We ran r2SCAN meta-GGA on NaTcF6 (R-3) and found that its atomic volume is 14.8 Å3/atom.

We ran r2SCAN meta-GGA on La6InBi (P4/mmm) and found that its average net Bader charge per La atom is 0.58 e, its average net Bader charge per In atom is -1.78 e and its average net Bader charge per Bi atom is -1.68 e.

We ran r2SCAN meta-GGA on Li2WO4 (R-3) and found that its average net Bader charge per Li atom is 0.90 e, its average net Bader charge per W atom is 2.96 e and its average net Bader charge per O atom is -1.19 e.

When Hg7P6Br4 (P21/c) is calculated with r2SCAN meta-GGA, the modulus of rigidity (G) is 17.0 GPa, the Young's modulus E is 44.0 GPa, the lateral contraction ratio ν is 0.29, the density is 7.20 g/cm^3, the bulk modulus (K) is 34.8 GPa and the universal anisotropy is 0.32.

When La2Ni4AuSi3 (P-4m2) is calculated with r2SCAN meta-GGA, the σ_abs/V for a small spherical nanoparticle in water at λ = 400–700 nm is 21 μm²/μm³ and the σ_abs/V for a small spherical nanoparticle in water at λ = 700–1350 nm is 7.0 μm²/μm³.

When KPbCrF6 (P-31c) is calculated with r²SCAN + SOC, the m_L(Cr) with spins along the c direction is -0.032 μ_B and the orbital moment μ_L of Cr with magnetisation parallel to [1 −1 0] is -0.031 μ_B.

When Ba3Fe2O7 (I4/mmm) is calculated with r²SCAN+U, the imaginary part of the interband dielectric function at 3 eV is 5.6 and the imaginary part of the interband dielectric function at 5 eV is 1.0.

When Cs2PdF6 (Fm-3m) is calculated with r²SCAN shifted to the HSE06 gap, the direct absorption onset at α = 10 μm⁻¹ is 6.36 eV, the direct optical absorption coefficient α at λ = 589 nm is 0.00 per μm and the photovoltaic efficiency limit of a 0.5 μm film from direct optical transitions is 0.0 %.